H interstitial in amorphous Sn-Zn-O (Sn:Zn = 1:1), average over O sites having 3 Sn–O bonds
functional: DFT-r2SCAN
remark: a learned potential made the glass; not checked against measurements
energy relative to the average O site, charge +1: 0.22 eV

interstitial H in amorphous In-Si-Zn oxide (In:Si:Zn = 3:1:2), mean over O sites bonded to 2 In + 1 Si
functional: DFT-r2SCAN
remark: a learned potential made the glass; not checked against measurements
energy relative to the average O site, charge +1: 0.34 eV

interstitial H in amorphous In-Ge oxide (In:Ge = 5:1), mean over O sites bonded to 4 In
functional: DFT-r2SCAN
remark: a learned potential made the glass; not checked against measurements
energy relative to the average O site, charge +1: 0.02 eV